Computed values

crystal	symmetry	system	functional	remark	result
BaN2 (barium diazenide)	C2/c, #15	-	r2SCAN	-	largest atomic moment 0.22 μB; magnetisation 0.00 T; size of the spin polarisation at Fermi level 0.00 %; lead of parallel spins over the best other order -26.7 meV per magnetic atom
C1 Mn1 Nb3 Zn2	Fd-3m, #227	-	PBEsol	-	formation energy -0.30 eV/atom
Au1 F2 Sb1	P-1, #2	-	r²SCAN+rVV10	-	formation energy -1.64 eV/atom
B5O3N3	Cc	(10-1) surface	r2SCAN	may be polar	surface energy 1.07 J/m2
Sb4 Ta3	C2/m, #12	-	r²SCAN+rVV10	-	formation energy -0.16 eV/atom
In2 Mo1 O5	I-4, #82	-	r²SCAN+U	-	density 6.81 g/cm³; energy above competing phases 75 meV/atom
Be1 Mg2 N6 Si3	Cc, #9	-	G0W0@r²SCAN	-	calculated excess of the least direct gap over the band gap by G0W0, before the exciton 0.00 eV
Co1 Ga2 Pt1 Te6	C2/m, #12	-	r²SCAN+rVV10	-	net magnetic moment 0.00 μB/atom